Calculated properties

NdNi4Si (Cmmm), (1 1 0) face
functional: RPBE
adsorption energy of N by RPBE: -0.75 eV

Mo15As11 (Cm), (1 0 1) face, slab: large
functional: RPBE
adsorption energy of N by RPBE: -1.07 eV
adsorption energy of O by RPBE: -0.99 eV
adsorption energy of N less that of O by RPBE: -0.08 eV